Simulation summary

Li2HgV3O8 (P-1) was studied in r2SCAN, where its net spin moment equals 0.21 μB/atom.
Within PBE, HfCoSi (F-43m) (on the lattice of VCoSi) (remark: doubtful) is found to have a net spin moment of 0.00 μB/atom.
trinickel aluminide (Ni3Al) (P-3m1) was studied in PBE, where its net spin moment equals 0.00 μB/atom. As measured, Ni3Al (L12, Pm-3m) has a saturation moment per atom of 0.0575 μB.
Within PBEsol, TaNb3Co8 (R3m) (+1.6% uniaxial strain along [0001]) is found to have a net spin moment of 0.23 μB/atom.